Ta2Nb5Ni6 (R-3m)
functional: r²SCAN
elastic constant C11: 359 GPa
elastic constant C12: 148 GPa
elastic constant C13: 143 GPa
elastic constant C33: 366 GPa
elastic constant C44: 77.8 GPa
elastic constant C14: 2.7 GPa